Simulation summary

## antipolar orthorhombic (Pbca) HfO2 doped with 6.25 cat.% Sc, charge-compensated by oxygen vacancies on 1.56% of the O sites, clamped to the polar phase's (111) plane at +2% biaxial strain, in its own lowest orientation, one quasi-random Hf30Sc2O63 cell
r²SCAN+rVV10 results
effective coordination number of Sc: 6.3
mean bond length of Sc: 2.158 Å
effective coordination number of Hf: 6.7
mean bond length of Hf: 2.145 Å
effective coordination number of O: 3.4
mean bond length of O: 2.145 Å